GaZn2AuSr in Fmm2, orthorhombic
functional: r²SCAN
cell volume per atom: 20.7 Å³ per atom